{"formula": "Mg6SnAl", "sg": "P4/mmm", "xc": "DFT (PBEsol)", "remark": "doubtful: the k-mesh, or the interpolation on it, may be too coarse", "elastic constant C44 [GPa]": 19.50}
{"formula": "CrIr", "sg": "P4/mmm", "xc": "MACE-MPA-0 (machine-learned potential)", "elastic constant C44 [GPa]": 196.2, "Poisson's ratio (Hill average)": 0.209, "longitudinal speed of sound in a polycrystal [km/s]": 5.620, "transverse speed of sound in a polycrystal [km/s]": 3.409, "elastic Debye temperature [K]": 473.1}
{"formula": "YGaSnSi", "sg": "P4/mmm", "xc": "SevenNet-l3i5 (machine-learned potential)", "elastic constant C44 [GPa]": 5.45, "Poisson's ratio (Hill average)": 0.419, "longitudinal speed of sound in a polycrystal [km/s]": 3.437, "transverse speed of sound in a polycrystal [km/s]": 1.284, "elastic Debye temperature [K]": 155.8}
{"formula": "Fe4CuAl5", "sg": "P4/mmm", "xc": "MACE-MPA-0 (machine-learned potential)", "elastic constant C44 [GPa]": 126.1, "Poisson's ratio (Hill average)": 0.251, "longitudinal speed of sound in a polycrystal [km/s]": 6.562, "transverse speed of sound in a polycrystal [km/s]": 3.782, "elastic Debye temperature [K]": 547.3}